DFT results

When Mg2WRh3 [P4/mmm] is calculated with r²SCAN, the optical dielectric constant (real part, 633 nm) is -8.4 and the Im(ε) at 633 nm is 23.
When MgCuAu2 [P4/mmm] is calculated with r²SCAN, the optical dielectric constant (real part, 633 nm) is -14 and the Im(ε) at 633 nm is 9.2.
We ran r²SCAN on In₂ZnHf [#123] and found that its optical dielectric constant (real part, 633 nm) is 8.6 and its Im(ε) at 633 nm is 30.
When Y2Pt5Ga [I4mm] is calculated with r²SCAN, the optical dielectric constant (real part, 633 nm) is -0.09 and the Im(ε) at 633 nm is 30.
When CuMg₂Sr₂ [#15] is calculated with r²SCAN, the optical dielectric constant (real part, 633 nm) is -11 and the Im(ε) at 633 nm is 9.6.
We ran r²SCAN+rVV10 on SnAg₃Se₂S₂ [#5] and found that its optical dielectric constant (real part, 633 nm) is 6.1 and its Im(ε) at 633 nm is 2.0.
When InPt₄Y₂Ge₃ [#115] is calculated with r²SCAN, the optical dielectric constant (real part, 633 nm) is -1.7 and the Im(ε) at 633 nm is 14.
We ran r²SCAN on Pd6ZnAs [P4/mmm] and found that its optical dielectric constant (real part, 633 nm) is -6.7 and its Im(ε) at 633 nm is 34.
We ran r²SCAN on ordered Ba₀.₅Ca₀.₅Zn [#38] and found that its optical dielectric constant (real part, 633 nm) is -6.2 and its Im(ε) at 633 nm is 8.9.
When Al₃CrTa₂ [#166] is calculated with r²SCAN, the optical dielectric constant (real part, 633 nm) is 5.9 and the Im(ε) at 633 nm is 26.
When ordered Nb₂Ga₀.₅Al₀.₅ [#124] is calculated with r²SCAN, the optical dielectric constant (real part, 633 nm) is 1.8 and the Im(ε) at 633 nm is 25.
We ran r²SCAN on YHf2NiCu2Al3 [Amm2] and found that its optical dielectric constant (real part, 633 nm) is 0.71 and its Im(ε) at 633 nm is 20.